According to RPBE//rev-vdW-DF2, the reaction Ir(C2H4)2Cp(g) + 9 NH3(g) → Ir(s) + 9 HCN(g) + 31/2 H2(g) (remark: this method missed its lab check, putting depositions too far uphill) has a ΔE$_{el}$ for the reaction of 17.12 eV, a ΔG$_{rxn}$ (200 °C, each gas at 1 bar) of 4.45 eV, a ΔG$_{rxn}$ (300 °C, each gas at 1 bar) of 2.53 eV and a ΔG$_{rxn}$ (400 °C, each gas at 1 bar) of 0.58 eV.
According to one-shot HSE06 on r2SCAN+rVV10 orbitals and geometries, a free-standing (112) film of 6 cation layers cut from anatase (I41/amd) TiO2 (with 1 HF taken up on each face per 29 Å² cell) (remark: this method missed its lab check; sensitive to the arrangement of H; the k-mesh can miss a band edge) has an ionization energy from the bulk VBM averaged over both surfaces of 8.98 eV.